Calculated properties

Compound; Space group; Theory; Plasma frequency [eV]; Rms Fermi velocity [×10⁵ m/s]; Resistivity times mean free path [×10⁻¹⁶ Ω m²]; Lowest plasma frequency [eV]; Highest plasma frequency [eV]; Resistivity times mean free path along best axis [×10⁻¹⁶ Ω m²]
NiAu8Zn2; C2/m; r2SCAN; 5.74; 7.63; 12.1; 5.03; 6.18; 10.5